Computed values

We ran PBEsol on GaAlN2 (P3m1) (-0.5% uniaxial strain along [1-100]) and found that its mean ε_trans is 0.124 %. We ran PBEsol on CdHgAsBr (R3m) (-2.4% uniaxial strain along [0001]) and found that its mean ε_trans is 0.518 %. We ran PBE+D3(BJ) on In8Te2Se3S3 (P3m1) (-1.6% uniaxial strain along [1-100]) and found that its mean ε_trans is 0.433 %. We ran r²SCAN on zirconium nitride (P63/mmc) (+1% uniaxial strain along [0001]) and found that its mean ε_trans is -0.178 %. When hcp cobalt (-1% uniaxial strain along [0001]) is calculated with PBEsol, the mean ε_trans is 0.225 %. We ran PBE on ordered EuS0.5Te0.5 (P4/mmm) (-2% uniaxial strain along [001]) and found that its mean ε_trans is 0.139 %. We ran PBEsol on CoPtNi (P3m1) (+0.75% uniaxial strain along [11-20]) and found that its mean ε_trans is -0.216 %. When Ru2Ir2Co (R3m) (+3% uniaxial strain along [0001]) is calculated with PBEsol, the mean ε_trans is -0.473 %.